Simulation summary

Calculations on a defect pair of a Zn-on-Ga substitution and a Fe-on-Ga substitution in GaN (charge -1, spin 5/2, about Cs symmetry, nucleus: Ga with 4 N at 1.91 to 1.96 Å, 3.16 Å from the atom with the most spin, mean of 2 alike) with PBEsol on HSE06 geometries (remark: the isotropic part lacks core polarization) yield an A_iso(⁶⁹Ga) of 13.5 MHz and a ⁶⁹Ga anisotropic hyperfine parameter b (A∥ = a + 2b) of 1.67 MHz. Calculations on a K-on-Ga substitution in β-Ga2O3 (charge +1, spin 3/2, on the Ga site with 4 O at a mean 1.84 Å, about C1 symmetry, nucleus: Ga with 6 O at 1.93 to 2.09 Å, 1.98 Å from the atom with the most spin) with PBEsol on HSE06 geometries (remark: a lower, rearranged state exists; the isotropic part lacks core polarization) yield an A_iso(⁶⁹Ga) of -28.0 MHz and a ⁶⁹Ga anisotropic hyperfine parameter b (A∥ = a + 2b) of 0.12 MHz. With r2SCAN on HSE06 geometries, we obtain for a Ti-on-Ga substitution in GaP (charge 0, spin 1/2, about D2 symmetry, nucleus: Ga with 4 P at 2.35 to 2.36 Å, 3.89 Å from the atom with the most spin, mean of 4 alike) (remark: the isotropic part lacks core polarization; in a test radical the isotropic part was over 25% off the all-electron value) an A_iso(⁶⁹Ga) of 94.6 MHz and a ⁶⁹Ga anisotropic hyperfine parameter b (A∥ = a + 2b) of 3.01 MHz.